According to DD-PBE0 on HSE06 geometries, a Hf-site vacancy in ordered Hf0.5Zr0.5O2 [Pc, monoclinic] (polar orthorhombic phase, Hf and Zr in alternate (001) planes, charge -1, spin 1/2, about C1 symmetry, nucleus: Zr with 7 O at 1.98 to 2.29 Å, 4.63 Å from the atom with the most spin) (remark: the state is in doubt) has a CQ(⁹¹Zr) of 27.3 MHz and an integrated spin magnetization in the atom's Voronoi volume of 0.000 electrons.
At the r2SCAN on HSE06 geometries level, a Si-site vacancy in zircon (ZrSiO4) (charge -3, spin 1/2, about Cs symmetry, nucleus: Zr with 8 O at 1.91 to 2.37 Å, 4.52 Å from the atom with the most spin) (remark: this charge is never the stable one; the sign means little, as η is near 1) shows a CQ(⁹¹Zr) of -43.3 MHz.
At the r2SCAN on HSE06 geometries level, interstitial O next to interstitial O in monoclinic ZrO2 [P21/c] (charge +1, spin 1/2, about C1 symmetry, nucleus: Zr with 8 O at 2.10 to 2.28 Å, 2.22 Å from the atom with the most spin) (remark: the sign means little, as η is near 1) shows a CQ(⁹¹Zr) of -29.3 MHz.